According to r²SCAN, Sb diffusing by the vacancy mechanism in ZrC (No. 225) (on the Zr sublattice, in a pair with one Zr vacancy) has an antimony Bader net charge in the minimum-energy state of 0.73 e, a m_Sb, lowest-energy state of 0 μ_B, a ground-state relaxation volume of -2.0 Å^3 and a closest Sb-C contact in the lowest-energy structure of 2.30 angstrom. At the HSE06 on r2SCAN+rVV10 geometries level, Sc- and V-codoped o-Hf0.5Zr0.5O2 (Pca2₁), Sc at 9.38% and V at 9.38% of the cation sublattice (0 GPa, one Hf13Zr13Sc3V3O64 quasirandom supercell, lowest of the unconstrained ferroelectric switching paths found, 32 formula units) shows a calculated energy band gap (at the transition state) of 3.76 eV. According to transition-state theory on r2SCAN+rVV10 with PBEsol's prefactor, a lone Co adatom on the Pb-alloyed Ru(0001) surface, with Pb in 25% of top-layer sites (remark: not checked against measurements; the adatom is metastable, as it's lower once it enters or rearranges the surface; the slab's magnetism may be an artefact; the added element's arrangement is assumed; the prefactor is assumed, and may be tenfold off) has a rate constant kex(25 °C) per path for exchange with a surface atom of 6.4e-06 s⁻¹, a rate constant kex(100 °C) per path for exchange with a surface atom of 0.027 s⁻¹, a rate constant kex(250 °C) per path for exchange with a surface atom of 380 s⁻¹ and a rate constant kex(400 °C) per path for exchange with a surface atom of 75000 s⁻¹. At the LC-ωPBE-D3(BJ)/SMD//B3LYP-D4 level, rupture of the silicon–oxygen bond of the low-k organosilicate model compound Si(CH3)(OH)2-OSiH3 by the F⁻ anion in an aqueous medium (microsolvated with 1 extra H2O, 1 mol·L⁻¹ etchant, associative (via adduct)) (remark: this method missed its lab check; with so few waters the separated reactants lie too high, so the etchant seems too reactive) shows a ΔGRC relative to isolated reactants (T = 25 °C) of -12.4 kJ/mol, a ΔG‡(TS1) vs. separated reactants (Si–F formation, 25 °C) of 20.5 kJ/mol, a Gibbs free energy of the intermediate (adduct) relative to the separated reactants at 25 °C of 11.5 kJ/mol, a Gibbs energy of the Si–O cleavage transition state (TS2) at 25 °C measured from the reactants at infinite separation of 34.7 kJ/mol and a ΔG of the product complex vs. separated reactants (25 °C) of 7.7 kJ/mol. According to r²SCAN, Mn substituting for Al in ordered Sc0.125Al0.875N (No. 8) (atomically ordered alloy, substitution at the 2a Wyckoff site, 4 neighbouring N atoms, average site–N distance 1.91 Å) has a manganese Bader net charge at a total defect charge of +2 of 1.69 e, a manganese Bader net charge at a total defect charge of +1 of 1.62 e, a manganese Bader net charge at a total defect charge of 0 of 1.50 e and a manganese Bader net charge at a total defect charge of -1 of 1.27 e. At the DD-PBE0 on HSE06 geometries level, La substituting for Al complexed with Hf substituting for Al in sapphire (Al2O3) (charge 0, spin 1/2, about C3 symmetry, nucleus: O with 3 Al at 1.80 to 1.94 Å and 1 La at 2.16 Å, 4.05 Å from the atom with the most spin, mean of 3 alike) shows an isotropic ¹⁷O HFCC of -2.90 MHz, an anisotropic ¹⁷O hyperfine coupling constant b (A∥ = a + 2b) of -0.74 MHz, a ¹⁷O quadrupolar coupling constant CQ of 3.90 MHz and a ∫(ρ↑ − ρ↓) dV over the atom's Voronoi cell of 0.005 electrons. At the harmonic transition-state theory on optB88-vdW//rev-vdW-DF2 level, AlCl3(ads) → AlCl2(ads) + Cl(ads) on RuAl(100) (Al termination, F precoverage 13.0 nm⁻²) (lateral cell area: 1.07 nm²) (remark: the same calculation in rev-vdW-DF2 missed its lab check on clean surfaces' barriers; the barrier may be too high, as the path starts above the reactants' lowest state; the saddle has no imaginary mode on a rigid slab; the surface itself rearranges; the layer rearranges into a higher form than its reference, and a lower one may exist; any barrier to entering the layer is left out; may be too fast, as any rise to the separated fragments isn't counted) shows a log10 γ (reaction probability per gas-phase collision with the surface, no blocking by the layer, 300 °C) of 0.0. At the RPBE//r2SCAN+rVV10 level, the reaction I(g) → I(surface) on (111) surface of CoSi2, terminated by a Si-Co-Si trilayer and initially bare, after adsorbing 8.2 I per square nanometre (simulation cell with a 1.10 nm² cross-section parallel to the surface) (remark: not checked against measurements) shows a ΔEr averaged over coverage from 0 to this value of -1.55 eV. At the r2SCAN+rVV10 level, Ge substituting for Pb in B1 PbSe shows a germanium Bader net charge at a total defect charge of 0 of 0.73 e. According to r²SCAN, Cu substituting for Si in NiSi2 (No. 225) (Δμi ≤ 0 and vacancy E_f ≥ 0 as the only bounds on the rich limits, no limits from other compounds) (remark: not checked against measurements) has a heat of solution of bulk copper at the Ni-rich limit of -0.86 eV and a heat of solution of bulk copper at the Si-rich limit of -0.69 eV. At the HSE level, Be substituting for Ga in β-Ga2O3 (charge +1, spin 1, on the Ga site with 4 O at a mean 1.84 Å, about C1 symmetry, nucleus: Ga with 4 O at 1.81 to 1.93 Å, 3.37 Å from the atom with the most spin) (remark: a lower, rearranged state exists) shows a ⁶⁹Ga quadrupolar coupling constant CQ of 30.9 MHz, a η_EFG of 0.89, a ∫(ρ↑ − ρ↓) dV over the atom's Voronoi cell of -0.007 electrons, a PAW-sphere s spin population of the atom of -0.004 electrons, a p-projected spin magnetization within the atom's PAW sphere of -0.009 electrons and an integrated d spin density inside the atomic PAW sphere of 0.003 electrons. According to transition-state theory on PBEsol with r2SCAN+rVV10's prefactor, a single Cl atom adsorbed on Al(100) (remark: the same calculation in r2SCAN+rVV10 missed its lab check on barriers) has a Γ_hop per path in the easiest direction at 25 °C of 7.7e+10 s⁻¹.